Computed values

With DFT-r2SCAN, we obtain for Ag2Co5CuNi4 [#8] (remark: doubtful: the cells may differ in a second way, such as a distortion that only some of them made, so their differences needn't come from the stated change) a mixing energy relative to Co5Ni4Cu3 and Co5Ni4Ag3 in the Cm structure of 48.04 meV per atom.